DFT results

We ran HSE12 on Mg6Sn5Bi (C2/m) and found that its DOS within ~0.4 eV of E$_{F}$ is 0.343 states/eV per atom.

We ran r2SCAN on the neutral point defect N$_{i}$ in YNi$_{4}$In (F-43m) (24-atom simulation cell) and found that its DOS within ~0.4 eV of E$_{F}$ is 0.725 states/eV per atom.

We ran PBEsol on the neutral point defect Al$_{Fe}$ in BaFeAl$_{3}$ (Pm-3m) (35-atom simulation cell) and found that its DOS within ~0.4 eV of E$_{F}$ is 0.338 states/eV per atom.

We ran r2SCAN on the point defect Na$_{V}$ in K2NiF4-type Sr$_{2}$VO$_{4}$ (on 1 of 5 sublattice sites) and found that its DOS within ~0.4 eV of E$_{F}$ is 0.227 states/eV per atom, its spin polarization P close to the Fermi level is 45.69 %, its total spin magnetic moment of the cell is 0.983 μ_B and its maximum local spin moment is 0.213 μ_B.